As_N–F_N in alpha-gallium mononitride (charge +2, Cs symmetry, atom: the defect's F, with 4 Ga as neighbours) was studied in HSE06 at r²SCAN's lattice, where its ωE (stiffest axis, all other atoms clamped, 72-site cell, 1 k-point) equals 263 1/cm.

Within ωB97X-D3(BJ), the SnCl2···CH3CH2OH precursor complex on the gas-phase protolysis pathway to Sn(CH3CH2O)Cl + HCl (singlet state) is found to have an entropy relative to the separated reactants at 298 K and 1 bar of -156.5 J/(mol K) and a q_Hirshfeld (first reactant fragment) of -0.20 e.

A C atom (in C2H5Ga; bonded to 2 H, C and Ga) of reacted GaEt3 (split into C2H5Ga (on Ir) and 2 × C2H5 (on Ir)) on clean (111) surface of iridium (adsorbate coverage of 0.98 per nm²) was studied in RPBE ΔSCF on r²SCAN+rVV10 geometries (remark: its lab check passed, but had no case like this; other products may be lower), where its EB(C 1s) (EF = 0, calibrated to one experimental line) equals 283.75 eV.

Within RPBE//r²SCAN+rVV10, the etch step *Al + *OH + HCl(g) → *Al-Cl + H2O(g) (HCl turning OH into H2O) on hydroxylated α-Al2O3(1-102) (4.1 nm⁻² terminal OH, 4.1 nm⁻² bridging OH) (1.22 nm² surface cell) (remark: not checked against measurements) is found to have a ΔE (separated reactants → separated products) of 0.07 eV, a reaction energy ΔE at the most favourable site found (isolated reactants to isolated products) of -0.28 eV and an adsorbed product complex energy with respect to the isolated reactants of -0.85 eV.

a shorted capacitor of polar (Pca21) Hf0.5Zr0.5O2 (001) between Mo(110) electrodes (8 cation planes thick, ordered alloy, bcc Mo strained to fit the film, abrupt single-domain model, polarization counted from cubic fluorite, with Ti in place of all the outermost cations at its top interface, at the top electrode) was studied in PBEsol on r²SCAN+rVV10 geometries (remark: the same calculation in r2SCAN+rVV10 missed its lab check; includes any change in the interface's bonding), where its n-type SBH difference between polarization states (away from minus toward the electrode) equals -0.89 eV.

the splitting of surface-bound HCHO into surface-bound HCO and H on the rhodium (111) surface already carrying 1.9 ethylcyclopentadienyl ligands per square nanometer (surface cell area 1.57 nm²) was studied in harmonic transition-state theory on r²SCAN+rVV10//rev-vdW-DF2 (remark: the same calculation in rev-vdW-DF2 missed its lab check on clean surfaces' barriers; the slab's lower magnetic state isn't used), where its log10 of the forward rate constant in s⁻¹ at 200 °C equals 13.0, its log10 of the forward rate constant in s⁻¹ at 300 °C equals 13.1, its log10 of the forward rate constant in s⁻¹ at 400 °C equals 13.1 and its log10 of the backward rate constant in site⁻¹ s⁻¹ at 300 °C and unit coverages equals 5.8.

Within r²SCAN+rVV10 on rev-vdW-DF2 geometries, an ordered monolayer of the sulfonic acid C10H5F17O3S (R-SO3H → RSO3* + H*, R = 1H,1H,2H,2H-perfluorodecyl, H* on a surface anion) on bare rutile SnO2(110) (remark: not checked against measurements; sensitive to the slab's thickness; a small difference, which magnifies errors) is found to have a reaction energy per additional molecule as coverage goes from 1.86 to 2.33 nm⁻² (negative if favourable) of -4.3 eV and a reaction energy per additional molecule as coverage goes from 2.33 to 3.11 nm⁻² (negative if favourable) of -2.1 eV.

Within LAK on r²SCAN geometries, an In atom (bonded to 6 O; 2.95 Å from the defect) at interstitial H (charge -1; as a hydroxyl; nearest metals Zn at 2.4 Å, Zn at 2.5 Å, Zn at 2.5 Å, Zn at 2.6 Å and In at 3.0 Å) in a-In-Zn-O (cation ratio In:Zn = 2:1) (remark: such values missed their lab check, which had only other elements; a learned potential made the glass; it may ionize in a larger cell; metals trap two of the electrons, and in HSE06 such forms are almost never as stable as charge +1) is found to have a nuclear quadrupole interaction constant C_Q(¹¹⁵In) of -258 MHz.

Within r²SCAN+rVV10, a freestanding (111)-oriented HfO2 thin film 6 cation layers thick, cut from the ferroelectric orthorhombic Pca2_1 phase (polar axis: c, cell: 1×2 (90 Å²), adsorbates per cell: 2 OH⁻ on the positive face and 2 H⁺ on the negative, doping per cell: 1 Si_Hf, dopant position: outermost cation layer of the negative face) (remark: this method missed its lab check) is found to have a ΔE_seg of Si from the film centre (favourable if < 0) of -1.413 eV per Si.

Br on As's site in cubic BAs (F-43m) was studied in HSE06 hybrid DFT, where its most positive thermodynamically stable charge state equals 2 e and its lowest stable charge state equals 0.00 e.

Within r2SCAN meta-GGA, Mn at the coincidence interface of Ru(0001) with N-terminated WC-type TaN(0001) (most stable site, one solute atom per 1.01 nm², matched at 16:13 surface cells, rotated by 13.9°, TaN strained by 2.2% and 2.2%) (remark: an idealized interface, with no sites tried inside the TaN) is found to have a distance between the manganese solute and its closest nitrogen neighbor of 2.07 Å, a distance between the manganese solute and its closest ruthenium neighbor of 2.68 Å, a q_Bader of the Mn solute of 1.00 e, a μ_Hirshfeld(Mn solute) of 3.68 μ_B and a Voronoi volume VV of solute Mn of 12.7 Å^3.

Within HISS, amorphous gallium zinc oxide (Ga:Zn = 2:1 in atomic ratio) with interstitial oxygen (Fermi energy at EC, chemical potential set by ½O2) (remark: a learned potential made the glass; not checked against measurements, and a related check on crystals missed) is found to have a root-mean-square deviation of the formation energy from its site average, charge 0 of 0.23 eV and a root-mean-square deviation of the formation energy from its site average, charge -2 of 0.47 eV.

The etch reaction FeF3(s) + 2 Hhfac(g) → FeF(hfac)2(g) + 2 HF(g) of bulk FeF3 (R-3c) was studied in rev-vdW-DF2//r²SCAN+rVV10 (remark: only r2SCAN+rVV10 has a lab check's verdict), where its overall reaction energy per atom removed equals 1.27 eV.

titanium disilicide (Cmcm) (C49 structure, axes a < c < b, shear on (010) along [001], all other stresses relaxed) was studied in r2SCAN meta-GGA, where its relative change in shear-plane spacing at 1.4% shear strain equals 0.0 %, its relative change in shear-plane spacing at 3.5% shear strain equals 0.1 %, its relative change in shear-plane spacing at 7% shear strain equals 0.5 %, its relative change in shear-plane spacing at 10.5% shear strain equals 1.1 %, its relative change in shear-plane spacing at 14% shear strain equals 2.0 % and its relative change in shear-plane spacing at 17.5% shear strain equals 2.9 %.

Within HSE06 hybrid DFT, the Ni_Si defect in ordered Ge0.25Si0.75 (P-4m2) (ordered alloy, Wyckoff position 1c coordinated by 4 Si atoms at 2.36 Å on average) (remark: a charge may not be stable; this method missed its lab check) is found to have a most positive thermodynamically stable charge state of 1 e.

Within RPBE-D3//r²SCAN+rVV10, pyrrole adsorbed on bare monoclinic HfO2(-111) (adsorbed without dissociation, 0.76/nm²) is found to have an adsorption energy, negative when adsorption is favourable of -1.06 eV.

Within r²SCAN molecular dynamics, the recoil ejection of Cl from the surface of Si(110), with one H on each top Si atom, then modified (added HCl: 1.6 per nm²) (kick along the outward normal to the Cl atom, which has 1 Cl-Si bond to the surface and is outermost, 1.25 nm² cell at 0 K, one trajectory after a recoil of 4.276 eV, the departing fragment being the kicked atoms with any ligands that hung on them, less any that have broken away) is found to have a sum of the atomic-sphere magnetic moments of the departing fragment at 10.64 fs of 0.00 μ_B, a sum of the atomic-sphere magnetic moments of the departing fragment at 23.34 fs of 0.00 μ_B, a sum of the atomic-sphere magnetic moments of the departing fragment at 38.74 fs of 0.00 μ_B, a sum of the atomic-sphere magnetic moments of the departing fragment at 69.54 fs of 0.00 μ_B, a sum of the atomic-sphere magnetic moments of the departing fragment at 98.14 fs of 0.04 μ_B and a sum of the atomic-sphere magnetic moments of the departing fragment at 159.74 fs of 0.06 μ_B.

a single NO molecule on a suspended graphene membrane with a nanopore left by one missing six-membered ring and 6 nitrogen atoms replacing the rim carbons (bound by physisorption) was studied in HSE06-D3(BJ) on r²SCAN+rVV10 geometries (remark: the spin state depends on the k-mesh), where its net spin moment equals 0.97 μ_B.

diffusion of the pair of substitutional S and a vacancy on Ni sites in bulk fluorite NiSi2 was studied in r2SCAN meta-GGA (remark: not checked against measurements; the defect's lowest form includes an antisite, and might come apart; a path might leave an antisite behind), where its Em equals 2.65 eV.

Within ωB97M-V without VV10//ωB97X-D3(BJ), gaseous BMe2(Me-amd) (name: (N,N'-dimethylacetamidinato)dimethylborane) (remark: not checked against measurements) is found to have an electronic contribution to the mean static polarizability of 15.9 Å^3.

Within r2SCAN meta-GGA, an added Ge atom in a-Ta3N5 (+4 charge state, average over supercells) (remark: not checked against measurements; a learned potential made the glass; a lower path may be missing) is found to have a barrier to diffuse 10 Å from its lowest-energy site of 4.81 eV.

Within r²SCAN+rVV10 on rescaled rev-vdW-DF2 geometries, Mn substituting for one Ti atom 4.2 Å below the (100) surface of TiN (remark: the same calculation in rev-vdW-DF2 missed its lab check on pure metals) is found to have a substitution energy E_sub (references: gas-phase Mn atom, bulk solid Ti) of -0.53 eV.

A Ga atom (bonded to 6 O at 1.92 to 2.05 Å) in a-In-Ga-O (cation ratio In:Ga = 3:1) (defect-free, melt-quenched sample 6) was studied in LAK on r²SCAN geometries (remark: such values missed their lab check; a learned potential made the glass), where its ⁷¹Ga QCC (C_Q) equals 12.4 MHz.

Within ωB97M-V/SMD//B3LYP-D4, the cleavage of the Sn–O bond by H3PO4 in water for the Sn(OH)2F-OSn(OH)3 cluster model of SnO2 (3 extra explicit H2O, [etchant] = 1 M, incoming ligand coordinates to the metal first) (remark: this method missed its lab check; rough, as its top isn't a saddle; the metal has fewer neighbors than in many solids, so may react far more easily than its film; the metal may hold too few waters; ωB97M-V's barriers on metals are below measured ones; forms with a further bridge, which can be much lower, were left out) is found to have a Gibbs free energy barrier at 25 °C (largest rise from the reactants or any preceding minimum) of 63.6 kJ/mol and a per-bond log10 TST rate (rate in s⁻¹) for 1 M etchant at T = 25 °C of 1.6.

Within PBEsol + defect scattering theory, interstitial O next to a vacancy of Ca in CaSi (Cmcm) (in a hole beside the vacant site) (remark: not checked against measurements) is found to have a Tr(Δρ0)/(3c) (c → 0) of 52.6 μΩ cm per at.%.

The etch reaction CoF2(s) + 2 CH4(g) → Co(CH3)2(g) + 2 HF(g) of bulk solid CoF2 (P42/mnm) was studied in HSE06-D3(BJ)//r²SCAN+rVV10 (remark: only r2SCAN+rVV10 has a lab check's verdict), where its overall reaction energy per atom removed equals 5.93 eV.

a near-interface Ge vacancy in SiO2/Si0.75Ge0.25(110) (Si0.75Ge0.25 pseudomorphic to Si) (4.8 angstroms inside the Si0.75Ge0.25 from interface 1, at a site with 1 Ge and 3 Si bonds) was studied in HSE06 hybrid DFT (remark: one site in one model; this method missed its lab check), where its isotropic part of the 73Ge hyperfine tensor at the atom with the largest spin, charge state +1 equals -74.4 MHz.

Within r2SCAN meta-GGA, an O atom (bonded to 3 Ga; 2.60 Å from the defect) (the higher in shift of 2 such) at an O vacancy with one H 2.4 Å away (charge -1; as H on metal; the missing O was bonded to 2 Ga and 1 Zn; the metals nearest to the vacant site are Ga at 1.5 Å, Zn at 1.7 Å, Ga at 2.1 Å, Ga at 2.6 Å and Ga at 2.9 Å) in amorphous Ga-Zn oxide (Ga:Zn = 5:1) (remark: not checked against measurements; a learned potential made the glass; metals trap two of the electrons; without the cell's charged background, about 0.2 eV higher per unit of positive charge; with the core hole its sign may differ) is found to have a ΔEB(O 1s, initial state) with respect to the pristine-film O average of 0.18 eV and an O 1s binding energy shift in the initial-state approximation, relative to the same atom without the defect of -0.02 eV.

Within HSE06 hybrid DFT, the Se_O defect in beta-gallia (C2/m) (charge +1, spin 1/2, on the O site with 3 Ga at a mean 1.91 Å, about C1 symmetry, nucleus: O with 3 Ga at 1.85 to 1.93 Å, 3.26 Å from the atom with the most spin) (remark: this charge is never the stable one) is found to have a p-projected spin magnetization within the atom's PAW sphere of 0.026 electrons.

Within optB88-vdW//rev-vdW-DF2, the reaction Al(CH3CH(CH2)CH3)* → Al* + CH3CH(CH2)CH3* on Al/Cu-terminated θ-CuAl2(101) (remark: the same calculation in rev-vdW-DF2 missed its lab check) is found to have an Ea from the adsorbed reactant of 0.78 eV.

Within PBEsol ΔSCF on HSE06 geometries, an O atom (bonded to 1 O at 1.44 Å and 2 Ga at 1.93 to 2.11 Å; 4.2 Å from the defect's centre; 5.7 Å into the amorphous InGaZnO4 from the other interface) at interstitial O (charge 0; 6.2 Å into the amorphous InGaZnO4 from the interface) in a stack of amorphous SiO2 on amorphous InGaZnO4 (remark: atoms' shifts narrowly missed their lab check; one small model of the interface; includes a wider rearrangement of the stack; atoms move off their sites) is found to have an O 1s core-level shift with respect to the mean binding energy in the interior of a-InGaZnO4 without the defect of 1.85 eV, an oxygen 1s chemical shift excluding final-state screening, referred to the average photoemission line inside the amorphous InGaZnO4 film without the defect of 1.47 eV and a final-state shift ΔEFS(O 1s) vs. the mean line inside a-InGaZnO4 without the defect of 0.38 eV.

the surface reaction SiH3CH3(a) → CH3(a) + SiH3(a) on Si-terminated TaSi2(10-12) with Br preadsorbed at 7.9 atoms nm⁻² (surface cell area 1.53 nm²) was studied in optB88-vdW//rev-vdW-DF2 (remark: the same calculation in rev-vdW-DF2 missed its lab check on clean surfaces' barriers; the surface itself rearranges; an adsorbed state may be short-lived; the layer has a lower arrangement that the search missed; the layer rearranges into a higher form than its reference, and a lower one may exist; may include a further rebuilding of the surface), where its Ea from the adsorbed reactant equals 4.09 eV and its transition-state energy relative to the separately adsorbed products equals 2.31 eV.